First-principles data

Task: estimate the PBE result for K2PbSiTe4 (C2/m) (+0.75% biaxial strain in the (001) plane).
Answer: lattice parameter a 16.96 Å, cell parameter along the b axis 4.247 Å, lattice constant c 7.860 Å, theoretical density 4.938 g/cc, nearest-neighbor distance averaged over all atoms 3.052 Å and minimum first-shell distance around Te 2.782 Å